compound  symmetry  system  functional  result
AlB2-type BaGa2  P6/mmm  -  r2SCAN  enthalpy of formation -0.6 eV per atom
tetragonal Co2PdNi2  I4/mmm, no. 139  (110) surface, 7.2 Å thick film  PBEsol  specific surface energy 2.4 J/m2
rhombohedral YHBrI  R3m, no. 160  two-dimensional structure, 3 monolayers  TASK  calculated Eg 4.0 eV
cobalt(III) chloride  -  neutral vacant Co site in a sheet, supercell size: 32 atoms  r2SCAN  calculated maximum gap around the Fermi energy 0.500 eV; calculated gap between the highest occupied and lowest unoccupied levels 0.119 eV